Calculated properties

When Ag_Mn in CaMn₂Bi₂ in P3̄m1 (1 in 12) is calculated with r2SCAN+rVV10 (remark: doubtful: the moment doesn't fit the electron count, so bands are partly filled on this k-mesh), the total magnetization of the cell is 5.11 μB and the maximum site-projected spin moment is 4.451 μB.
When a neutral O vacancy (3-fold site) in LiMnPO4 in Cmcm (28-atom cell) is calculated with BLYP (remark: not the ground state), the total magnetization of the cell is 20 μB and the maximum site-projected spin moment is 4.493 μB.
We ran optB88-vdW+U on Ti_Mn in MgMn₂O₄ (magnesium manganese(III) oxide) in Fddd (1 in 8) and found that its total magnetization of the cell is 3.002 μB and its maximum site-projected spin moment is 4.561 μB.
We ran r²SCAN on As_Si in gamma-dinickel orthosilicate (1 in 8) and found that its total magnetization of the cell is 31 μB and its maximum site-projected spin moment is 1.684 μB.
When Nb_Ge in alpha-germanium(II) telluride (1 in 27) is calculated with GGA-PBEsol, the total magnetization of the cell is 3 μB and the maximum site-projected spin moment is 1.719 μB.
We ran TM on Va_Sn[0] in Mg₂SnSiN₄ in P222₁ (32-atom cell) and found that its total magnetization of the cell is 4.001 μB and its maximum site-projected spin moment is 0.572 μB.
When Va_Zn[0] in CsZnAs in P6̄m2 (36-atom cell) is calculated with r2SCAN+rVV10 (remark: doubtful: the moment doesn't fit the electron count, so bands are partly filled on this k-mesh), the total magnetization of the cell is 1 μB and the maximum site-projected spin moment is 0.117 μB.
We ran r²SCAN on Cd_Tl in TlSbP₂S₆ in P2₁ (1 in 4) and found that its total magnetization of the cell is 1 μB and its maximum site-projected spin moment is 0.326 μB.
We ran r2SCAN+rVV10 on Mn_Te (4-fold site) in Te₄O₉ in R3̄ (1 in 8) and found that its total magnetization of the cell is 3 μB and its maximum site-projected spin moment is 2.757 μB.
When a neutral F interstitial in SrCrF5 in C2/c (28-atom cell) is calculated with GGA-PBEsol, the total magnetization of the cell is 11 μB and the maximum site-projected spin moment is 2.386 μB.
We ran HSE06 on As substituting for Se in CdHg3Se4 in I-42m (1 in 16) (remark: doubtful) and found that its total magnetization of the cell is 0.999 μB and its maximum site-projected spin moment is 0.191 μB.
We ran HSE06 on Sb_Se in wurtzite zinc monoselenide (1 in 18) (remark: doubtful) and found that its total magnetization of the cell is 1 μB.
We ran HISS on H_O (5-fold site) in LaFeO₃ (lanthanum iron oxide) in Pnma (1 in 24) and found that its total magnetization of the cell is 29 μB and its maximum site-projected spin moment is 4.125 μB.
We ran r2SCAN+rVV10 on P_Se (site 2 of 2) in V₂CrS₄Se₂ in P3m1 (1 in 8) (remark: doubtful: the moment doesn't fit the electron count, so bands are partly filled on this k-mesh) and found that its total magnetization of the cell is 8.876 μB and its maximum site-projected spin moment is 2.298 μB.
We ran GGA-PBEsol on Al_P[0] (site 2 of 3) in Al₇P₆As in Imm2 (28-atom cell) (remark: doubtful: the moment doesn't fit the electron count, so bands are partly filled on this k-mesh) and found that its total magnetization of the cell is 1.309 μB and its maximum site-projected spin moment is 0.221 μB.
We ran HLE17 on a neutral Ag interstitial in NaAgC2 in P4/mmm (32-atom cell) (remark: doubtful) and found that its total magnetization of the cell is 0.331 μB and its maximum site-projected spin moment is 0.053 μB.